Calculated properties

formula  symmetry  system  theory  remark  overall reaction energy per atom removed [eV]
α-AlF₃(01-12) at the hexacoordinated surface site  -  reaction Al* + 3 F* + HCOOH(g) → Al vacancy + AlF2(HCOO)(g) + HF(g) at a top Al atom (originally bonded to 6 F), periodic surface cell, 1.92 nm² in area  ωB97M-V//r2SCAN+rVV10  r2SCAN+rVV10 missed its lab check on which materials etch  5.19
bulk ZnF2  P42/mnm  etch reaction ZnF2(s) + THF(g) → ZnF2(THF)(g)  RPBE//r2SCAN+rVV10  only r2SCAN+rVV10 has a lab check's verdict  0.84
SnF₄(001)  -  reaction Sn* + 4 F* + 3 Hacnac(g) → Sn vacancy + SnF(acnac)3(g) + 3 HF(g) (acnac = 4-iminopent-2-en-2-olate) at a top Sn atom (originally bonded to 6 F), periodic surface cell, 1.65 nm² in area  HSE06-D3(BJ)//r2SCAN+rVV10  r2SCAN+rVV10 missed its lab check on which materials etch  3.83
GaF₃ (bulk)  R-3c  etch reaction GaF3(s) + 3 CH3SH(g) → Ga(SCH3)3(g) + 3 HF(g)  r2SCAN+rVV10  -  2.45
amorphous ZrF4  -  reaction Zr* + 4 F* + 2 PMe3(g) → Zr vacancy + ZrF4(PMe3)2(g) at a top Zr atom (originally bonded to 6 F), 1.39 nm² cell  ωB97M-V//r2SCAN+rVV10  not checked against measurements; one site of one small amorphous model  1.40